Simulation summary

SnSi$_2$Ge$_3$ (#156), neutral O interstitial ($\mathrm{O_{i}}$), 24-atom cell, μ$_i$ = μ$_i$(pure element)
functional: LDA
remark: doubtful: it includes the strain energy of another functional's geometry
E$_f$: -2.73 eV

GaAlS$_3$ (#12), neutral Ga on the Al site ($\mathrm{Ga_{Al}}$), 30-atom cell, μ$_i$ = μ$_i$(pure element)
functional: SevenNet-l3i5+D3(BJ) (machine-learned potential)
E$_f$: 1.34 eV

fluorite-type Al2Cu (Fm-3m), neutral Al vacancy, 24-atom cell, Al-rich
functional: PBEsol+D3(BJ)
remark: doubtful: it includes the strain energy of another functional's geometry
E$_f$: 2.45 eV

TiCoNiSi$_6$ (#156), neutral Si vacancy ($\mathrm{V_{Si}}$) (next to 3 Co, 1 Ni and 6 Si), 36-atom cell, μ$_i$ = μ$_i$(pure element)
functional: PBE
E$_f$: 1.90 eV

Ga3AsSb2 (I-4m2), neutral Sb-on-Ga antisite (next to 4 Sb), 30-atom cell, from the pure elements
functional: rSCAN
remark: doubtful: it includes the strain energy of another functional's geometry
E$_f$: 2.28 eV

Sn3Ge5 (P3m1), neutral Sn vacancy (site 3 of 3), 32-atom cell, Sn-rich
functional: PET-MAD-S 1.6+D3(BJ) (machine-learned potential)
E$_f$: 2.46 eV

TaWCo6 (P-6m2), neutral Ta-on-Co antisite (site 2 of 2), 24-atom cell, from the pure elements
functional: PBEsol
E$_f$: 1.60 eV

MnNi2Si (Fm-3m), neutral Si vacancy, 32-atom cell, from the pure elements
functional: PET-OMat-S (machine-learned potential)
E$_f$: 2.57 eV

ZrTiSi$_2$ (#31), neutral native Zr interstitial ($\mathrm{Zr_{i}}$), 32-atom cell, μ$_i$ = μ$_i$(pure element)
functional: PBEsol
remark: doubtful: it includes the strain energy of another functional's geometry
E$_f$: 4.05 eV

ZrWAl$_6$ (#12), neutral H interstitial ($\mathrm{H_{i}}$), +1% equibiaxial strain parallel to (001) ({101} of the underlying tetragonal lattice), 24-atom simulation cell, pure elements as reservoirs
functional: revTPSS
remark: doubtful: it includes the strain energy of another functional's geometry
E$_f$: 0.50 eV

Ge4S7Se (R3m), neutral Ge vacancy (next to 6 S), 24-atom cell, from the pure elements
functional: PBE+D3(BJ)
remark: doubtful: it includes the strain energy of another functional's geometry
E$_f$: 4.35 eV

Mo$_2$CrN$_3$ (#187), neutral native N interstitial ($\mathrm{N_{i}}$), 24-atom cell, μ$_i$ = μ$_i$(pure element)
functional: LDA
remark: doubtful: it includes the strain energy of another functional's geometry
E$_f$: 3.28 eV

Al2AsP (P-4m2), neutral P vacancy, 64-atom cell, from the pure elements
functional: PBE
remark: doubtful: it includes the strain energy of another functional's geometry
E$_f$: 3.97 eV

SiC (Imm2), neutral C interstitial, under -3% of biaxial strain in the (110) plane, 32-atom cell, C-rich
functional: SevenNet-0 (machine-learned potential)
E$_f$: 4.37 eV

TiMoN2 (P-3m1), neutral Ti vacancy, 36-atom cell, from the pure elements
functional: LDA
E$_f$: 4.88 eV

YSc$_2$InN$_4$ (#160), neutral Y vacancy ($\mathrm{V_{Y}}$), 32-atom cell, μ$_i$ = μ$_i$(pure element)
functional: PBE
E$_f$: 7.90 eV

BeTiCTe (#160), neutral C vacancy ($\mathrm{V_{C}}$), 28-atom cell, μ$_i$ = μ$_i$(pure element)
functional: PET-OMAD-S (machine-learned potential)
E$_f$: -2.33 eV

B6P (R-3m), neutral B vacancy (next to 6 B), 28-atom cell, P-rich
functional: PW91
remark: doubtful: it includes the strain energy of another functional's geometry
E$_f$: 4.60 eV

LaOs$_4$As$_{12}$ (#204), neutral Os on the As site ($\mathrm{Os_{As}}$), 34-atom cell, μ$_i$ = μ$_i$(pure element)
functional: PET-MAD-S 1.6 (machine-learned potential)
E$_f$: 2.49 eV

Sc$_4$InN$_5$ (#12), neutral Li interstitial ($\mathrm{Li_{i}}$), 30-atom cell, μ$_i$ = μ$_i$(pure element)
functional: SevenNet-l3i5 (machine-learned potential)
E$_f$: 2.04 eV

BiSb5Te9 (P1), neutral Sb-on-Te antisite (site 9 of 9), 30-atom cell, from the pure elements
functional: PBE+D3(BJ)
E$_f$: 0.74 eV

WSTe (#187), neutral W on the Te site ($\mathrm{W_{Te}}$) (site 2 of 2), 36-atom cell, μ$_i$ = μ$_i$(pure element)
functional: r2SCAN
remark: doubtful: it includes the strain energy of another functional's geometry
E$_f$: 3.79 eV

LuFeGaO$_4$ (#160), neutral Fe on the Lu site ($\mathrm{Fe_{Lu}}$), 28-atom cell, μ$_i$ = μ$_i$(pure element)
functional: PBE
E$_f$: 6.11 eV

cristobalite silica (#92), neutral F interstitial ($\mathrm{F_{i}}$), 24-atom cell, O-rich growth conditions
functional: PBE
remark: doubtful: it includes the strain energy of another functional's geometry
E$_f$: 0.74 eV

Hf$_3$TiC$_2$N$_2$ (#99), neutral C vacancy ($\mathrm{V_{C}}$) (next to 5 Hf and 1 Ti), 32-atom cell, μ$_i$ = μ$_i$(pure element)
functional: PBE
E$_f$: 1.78 eV

In$_3$Ga$_2$P$_3$As$_2$ (#8), neutral P on the As site ($\mathrm{P_{As}}$) (site 1 of 2), 30-atom cell, μ$_i$ = μ$_i$(pure element)
functional: revPBE+D3(BJ)
remark: doubtful: it includes the strain energy of another functional's geometry
E$_f$: -0.02 eV

Nb$_2$Ti$_2$CN$_3$ (#65), neutral N vacancy ($\mathrm{V_{N}}$) (next to 2 Nb and 4 Ti), 32-atom cell, μ$_i$ = μ$_i$(pure element)
functional: PBEsol
E$_f$: 2.04 eV

BaSrTi2O6 (P4mm), neutral O vacancy (site 4 of 4), 30-atom cell, from the pure elements
functional: PBE
E$_f$: 5.39 eV

W2S3Se (P3m1), neutral Se-on-W antisite (next to 6 S), 24-atom cell, from the pure elements
functional: PBE+rVV10L
remark: doubtful: it includes the strain energy of another functional's geometry
E$_f$: 5.99 eV

wurtzite ZnTe (P63mc), neutral Te vacancy, 36-atom cell, Zn-rich
functional: MACE-MPA-0 (machine-learned potential)
E$_f$: 2.03 eV

γ-InSe (R3m), neutral Se vacancy (site 2 of 2), 28-atom cell, Se-rich
functional: r2SCAN+D3(BJ)
E$_f$: 2.63 eV

B1 lead telluride, neutral F interstitial ($\mathrm{F_{i}}$), 32-atom cell, Te-rich growth conditions
functional: PBEsol
remark: doubtful: it includes the strain energy of another functional's geometry
E$_f$: -2.15 eV